Computed values

VN(100)/NaTlO2(10-14) was studied in r²SCAN+rVV10 (remark: this method failed a lab check: work of separation), where its interfacial work of separation equals 2.29 J m-2. Within r²SCAN+rVV10, Pd2Ge(11-21)/ScAl3(111) is found to have an interfacial work of separation of 2.80 J m-2, a d_min (film–substrate) of 2.43 Å and a work function of Pd2Ge minus that of ScAl3 of 0.54 eV.